At the LAK on r²SCAN geometries level, an In atom (bonded to 6 O; 3.90 Å from the defect) at interstitial H (charge +1; as a hydroxyl; nearest metals Ga at 2.3 Å, Zn at 2.5 Å, Zn at 2.5 Å, In at 2.6 Å and Zn at 2.7 Å) in a-InGaZnO<sub>4</sub> (remark: such values missed their lab check, which had only other elements; a learned potential made the glass) shows a quadrupole coupling C_Q of ¹¹⁵In of 213 MHz.